Computed values

the reaction CH3CH(CH2)CH3* → CH3C(CH2)CH3* + H* on Al-terminated Al3Ta(110) precovered with 17.2 Al per nm², 1.4 nm² cell by rev-vdW-DF2 (remark: this method missed its lab check on clean surfaces' barriers; the surface itself rearranges) → activation energy from the adsorbed reactant 1.06 eV
PtF on Pt(111) by r2SCAN+rVV10//rev-vdW-DF2 (remark: the same calculation in rev-vdW-DF2 missed its lab check) → formation energy (reference species: Pt(s), HF(g), H2(g)) 0.98 eV
amorphous InGaZnO_x (In/Ga/Zn molar ratio 10/1/1), In atom (bonded to 5 O; 2.75 Å from the defect) at an O vacancy holding one H (charge +1; as H on metal; the missing O was bonded to 3 In and 1 Zn; nearest metals In at 2.2 Å, In at 2.3 Å, Zn at 2.7 Å, In at 2.7 Å and Zn at 3.6 Å) by r2SCAN meta-GGA (remark: not checked against measurements; a learned potential made the glass; without the cell's charged background, about 0.2 eV higher per unit of positive charge; with the core hole its sign may differ) → In 1s XPS binding energy shift (initial-state approximation) referenced to the mean of all In sites in the defect-free film 0.35 eV, initial-state chemical shift of the In 1s XPS binding energy from the same atom's defect-free value 0.17 eV
reaction iPr-dad* → CH3CH(CH3)NCHCHNC(CH3)CH3* + H* on Ni(111), iPr-dad: 1,4-diisopropyl-1,4-diazabutadiene by rev-vdW-DF2 (remark: not checked against measurements) → surface reaction energy ΔE, each adsorbate in its own cell -0.17 eV